First-principles data

B at the Σ7 (321)[-111] symmetric tilt grain boundary in fcc Rh (one solute atom per 0.81 nm²) was studied in DFT (r2SCAN) (remark: this method missed its lab check), where its solute trapping energy at the most stable trap site relative to an interstitial site in bulk Rh, negative if trapped equals -1.07 eV.